Simulation summary

PW91 gives TiZrO4 (Cmmm, No. 65) (in the unit cell of HfZrO4) (remark: doubtful) an effective mass of electrons of 1.10 m0.